Computed values

[RPBE//rev-vdW-DF2] N(CH3)2 adlayer on the Al-terminated θ-CuAl2(001) surface, 1.46 nm² cell (remark: not checked against measurements; the surface itself rearranges; may be far too high, as forms that rebuild the surface were set aside): adlayer energy of formation normalized per adsorbate, 6.8 adsorbates per nm², reference gases CH4, NH3 and H2 = 3.14 eV
[rev-vdW-DF2//r²SCAN+rVV10] Nb(OEt)5 adsorbed on α-cristobalite SiO2(101) with 4.9 single silanols per nm², coverage 0.61 per nm², intact (remark: the same calculation in r2SCAN+rVV10 missed its lab check; counts from the monomer, though the vapour can be largely dimers): adsorbate binding energy Eb (more negative = stronger binding) = -1.28 eV
[PBE0-D3(BJ)//ωB97X-D3(BJ)] gas-phase dissociative ionization e⁻ + MoOCl(NEtMe) → MoCl(NEtMe) + O⁺ + 2 e⁻ (remark: not checked against measurements; a ground state's spin is unsure): reaction threshold energy from thermochemistry at 0 K = 20.16 eV
[ωB97M-V/SMD//B3LYP-D4] aqueous cleavage of the Si-N bond of Si(OSi(OH)3)(OH)2-NHSiH3 (a cluster model of nitride with silica on it) by H3PO4, 3 further explicit waters, etchant at 1 mol/L, associative path (remark: this method missed its lab check; ωB97M-V's Si-N barriers are far below those from measured etch rates): gas-phase electronic energy term in the Gibbs free energy barrier ΔG‡ at 25 °C = -122.9 kJ mol⁻¹, implicit-solvent correction to the activation free energy at 25 °C = 69.5 kJ mol⁻¹, ΔZPVE term in ΔG‡ (25 °C) = 18.9 kJ mol⁻¹, thermal enthalpy component of the free energy barrier at 25 °C = -6.2 kJ mol⁻¹, ΔG‡ − ΔH‡ at 25 °C (entropic term, −TΔS‡) = 71.2 kJ mol⁻¹
[r²SCAN-D4//ωB97X-D3(BJ)] electron-attachment-induced OH loss from gas-phase Sn(OH)3 giving Sn(OH)2⁻ (remark: not checked against measurements): reaction threshold energy from thermochemistry at 0 K = 1.27 eV
[transition-state theory on r²SCAN+rVV10] amorphous WO3 with 4.1 OH per nm² (a model of tungsten's native oxide), reaction [C4H12NSi]H* + Hf(NMe2)4 → [C4H12NSi]Hf(NMe2)3* + HNMe2 (Hf(NMe2)4 = tetrakis(dimethylamido)hafnium) at a full inhibitor layer of bis(dimethylamino)dimethylsilane (bound by SiMe2(NMe2)2 + 2 H* → SiC4H13N* + C2H7N; 2.0 per nm²), 1.46 nm² cell, gas at 10 Pa (remark: not checked against measurements; a structure isn't fully relaxed; from a constrained structure, not a true saddle; one patch of a glass that a learned potential made; other bonds change too; the reference layer relaxed to a lower form; with estimated vibrations): log10 of the net rate per site in s⁻¹ at 150 °C, ignoring competing reactions = -14.4, log10 of the net rate per site in s⁻¹ at 250 °C, ignoring competing reactions = -12.7, log10 of the net rate per site in s⁻¹ at 350 °C, ignoring competing reactions = -11.6
[r²SCAN ΔSCF on r²SCAN+rVV10 geometries] hydroxyl-terminated beta-Ga2O3 (010) surface carrying 5.8 OH/nm² at terminal sites and 5.8 OH/nm² at bridging sites, surface O atom (bonded to 2 Ga, and to Hf of the adsorbate; 1.8 Å below the adsorbate-free surface's top heavy atom) beside the adsorbed product of the step O-H* + HfCl4 → O-HfCl3* + HCl, coverage 0.73 per nm² (remark: its lab check passed, but had no case like this; the product may have lower forms): O 1s binding energy (referenced to the vacuum level of the adsorbate-free surface, calibrated to one measured line) = 535.98 eV, O 1s core-level shift with respect to the substrate line = 0.24 eV, initial-state component of the O 1s binding energy shift with respect to the substrate line = 0.26 eV, relaxation contribution to the O 1s chemical shift with respect to the substrate peak = -0.02 eV
[ωB97M-V/SMD//B3LYP-D4] the aqueous cleavage of the Ga-P bond of Ga(OH)2(H2O)-PH2 (a cluster model of GaP) by water, 3 further explicit waters, in pure water, hydrolysis (remark: this method missed its lab check; the change with temperature is unreliable; the metal has fewer neighbors than in many solids, so may react far more easily than its film; the metal may hold too few waters; ωB97M-V's barriers on metals are below measured ones): largest free energy barrier at 80 °C measured from the reactants or any preceding minimum = 76.8 kJ mol⁻¹, log10 of the per-bond transition state theory rate in s⁻¹ at 80 °C in pure H2O = 1.5, largest free energy barrier at 160 °C measured from the reactants or any preceding minimum = 91.8 kJ mol⁻¹, log10 of the per-bond transition state theory rate in s⁻¹ at 160 °C in pure H2O = 1.9
[r²SCAN] amorphous InGaZnO4 (cooled at 270 K/ps), O atom (bonded to 1 In and 2 Ga; 2.72 Å from the defect) at an O vacancy (charge 0; the missing O was bonded to 3 In and 1 Ga; nearest metals In at 1.5 Å, In at 2.1 Å, In at 2.4 Å, Ga at 2.8 Å and In at 3.7 Å) (remark: not checked against measurements; a learned potential made the glass; with the core hole its sign may differ): O 1s BE shift (initial state only) vs. mean O BE of the defect-free film = 0.33 eV, ΔEB(O 1s, initial state) with respect to the same site in the defect-free cell = 0.17 eV
[ωB97X-D3(BJ)] gaseous CoOF2⁻, quintet, anion of: difluorooxocobalt: vibrational zero-point energy = 0.153 eV
[r²SCAN-D4/SMD//B3LYP-D4 with no outer waters] aqueous conversion of [Ni(C6H5O3)(H2O)4]⁺ (octahedral, triplet, ligand bound by 1 carbonyl O and 1 phenolic O) to [Ni(C6H5O3)(H2O)5]⁺ (octahedral, triplet, ligand bound by 1 carbonyl O), balanced by liquid water; ligand, in any protonation state: maltolate (remark: not checked against measurements): ΔG°(25 °C) = 28.8 kJ mol⁻¹
[harmonic transition-state theory on RPBE//rev-vdW-DF2] the reaction N2H4* → NH2NH* + H* on N/Ti-terminated TiN(100): base-10 logarithm of the forward reaction rate constant in s⁻¹ at 200 °C = 5.8, base-10 logarithm of the forward reaction rate constant in s⁻¹ at 300 °C = 7.0, base-10 logarithm of the forward reaction rate constant in s⁻¹ at 400 °C = 7.8, log10 kb (s⁻¹ per site, unit coverages) at 300 °C = 7.7, log10 of the reactive sticking coefficient at 300 °C = -8.3